Relaxed structures from a DFT study of an O vacancy holding one H in amorphous In-Ge oxide (In:Ge = 5:1)

They can include metastable forms and reference structures, such as a clean host or a free molecule. Learned potentials proposed many of the starting structures, and made any amorphous part.

A periodic cell (Ge10HIn50O94, charge +1), relaxed in HSE06:
155
Lattice="12.7731 0 0 0 12.7731 0 0 0 12.7731" pbc="T T T"
In 1.26 0.459 0.034
O 12.379 8.926 0.007
O 5.939 0.597 0.207
O 1.749 6.659 0.24
O 0.572 4.115 0.441
O 4.065 4.113 0.395
O 3.206 9.349 0.378
In 9.214 5.073 0.54
O 4.674 6.509 0.455
O 5.986 8.909 0.533
O 12.185 1.125 0.709
O 10.948 6.31 0.777
O 0.822 11.263 0.808
Ge 4.414 8.179 0.858
O 10.195 3.324 0.991
O 7.386 3.81 1.002
In 9.005 11.162 0.994
O 9.333 9.061 1.299
In 0.194 6.008 1.446
In 8.782 1.95 1.53
In 7.684 7.796 1.565
In 12.109 3.058 1.687
In 2.845 11.2 1.671
O 9.743 0.151 1.884
In 0.158 9.691 2.029
O 4.404 1.907 2.078
O 7.249 11.429 2.055
O 1.918 0.588 2.215
In 6.034 0.365 2.448
In 3.697 4.781 2.38
O 8.475 6.001 2.441
O 0.6 7.766 2.591
O 3.991 8.005 2.589
O 11.308 10.78 2.611
O 4.45 11.751 2.774
In 11.536 0.081 2.913
Ge 2.942 1.69 3.082
O 7.364 1.888 3.079
In 7.252 4.249 3.111
O 12.199 4.894 3.097
O 2.013 9.761 3.119
O 5.452 5.471 3.192
O 2.235 5.998 3.189
O 2.358 3.352 3.287
Ge 2.269 7.879 3.288
O 11.975 2.01 3.42
O 6.94 8.447 3.351
O 9.325 3.807 3.644
In 10.14 5.704 3.73
In 7.055 10.501 3.879
O 10.774 7.561 4.135
In 10.49 9.579 4.103
In 5.327 7.442 4.19
O 3.546 1.177 4.647
In 0.934 4.583 4.649
O 6.347 12.531 4.574
O 8.935 10.678 4.722
In 4.326 11.919 4.829
O 10.218 0.623 4.92
In 10.536 2.713 4.854
O 12.726 12.361 4.948
O 6.693 3.631 5.021
O 3.074 7.813 4.962
O 5.293 9.841 4.986
O 12.289 9.429 5.123
In 7.299 1.535 5.433
O 0.77 6.511 5.703
O 6.448 6.485 5.698
O 11.986 3.835 5.785
O 9.46 5.94 5.865
In 0.906 10.682 5.862
Ge 11.445 0.075 6.019
O 2.874 11.133 5.965
Ge 5.996 4.805 6.119
In 11.7 7.617 6.062
O 4.321 4.475 6.279
In 3.742 2.392 6.422
O 1.897 3.601 6.423
Ge 2.126 7.41 6.423
O 8.992 2.694 6.456
In 8.215 7.513 6.609
O 7.372 9.444 6.622
Ge 5.66 9.761 6.72
O 5.674 1.558 6.819
O 9.963 8.747 6.765
In 8.983 10.844 6.846
O 8.156 0.077 7.135
O 1.294 8.811 7.064
O 10.984 11.532 7.07
O 11.709 1.224 7.374
In 8.963 4.697 7.418
O 5.032 8.34 7.413
O 5.287 11.358 7.357
In 0.113 3.059 7.478
O 2.703 1.01 7.553
O 6.85 4.559 7.644
O 2.981 6.733 7.778
In 3.143 11.786 7.934
O 0.942 11.417 7.992
In 9.311 1.584 8.226
In 2.66 4.752 8.218
O 0.569 5.115 8.201
O 11.561 7.184 8.172
In 6.339 0.23 8.252
O 8.544 6.64 8.498
O 10.204 3.64 8.748
O 4.012 3.236 8.757
O 8.955 10.261 8.858
In 11.976 12.225 8.934
In 10.289 8.69 8.959
In 1.111 9.548 9.043
O 3.295 9.978 9.146
O 7.437 2.151 9.238
Ge 12.659 6.316 9.226
O 0.868 2.516 9.324
In 4.408 8.169 9.306
In 5.963 3.692 9.357
In 2.761 1.678 9.548
O 10.12 0.317 9.702
O 11.833 10.122 9.671
O 3.888 12.697 9.765
O 0.735 7.632 9.992
O 6.955 12.372 10.112
Ge 10.533 4.164 10.407
O 2.23 4.761 10.386
O 6.315 8.489 10.414
O 6.127 5.423 10.523
O 11.868 5.357 10.492
In 7.8 6.832 10.48
In 8.822 11.433 10.472
O 9.622 7.967 10.803
O 3.452 7.551 10.953
O 1.559 10.225 11.043
O 12.671 12.723 10.972
O 11.413 2.85 11.141
In 3.66 11.04 11.074
In 7.119 1.362 11.214
In 0.714 3.551 11.19
O 9.126 4.806 11.151
O 5.618 2.789 11.363
Ge 6.127 9.811 11.641
O 2.297 2.001 11.703
In 12.356 10.767 11.725
In 10.845 0.901 11.821
In 3.195 5.676 11.885
In 1.641 8.323 11.865
O 7.727 10.482 12.001
O 10.32 11.451 12.065
O 8.81 1.21 12.291
In 6.097 4.861 12.535
O 7.687 6.513 12.647
In 10.488 8.069 12.628
In 4.167 1.965 12.731
O 3.264 12.383 12.681
H 5.678 12.473 12.742
